{"formula": "Pnma ZrPtGe(100) deposited on P6₃/mcm Ti₅Si₃(101̄1)", "xc": "r2SCAN+rVV10", "shortest distance across the interface [Å]": 2.42}
{"formula": "F4̄3m ZnS(100) deposited on R3̄c LaAlO₃(011̄2), fit 3", "xc": "r2SCAN+rVV10", "shortest distance across the interface [Å]": 1.88}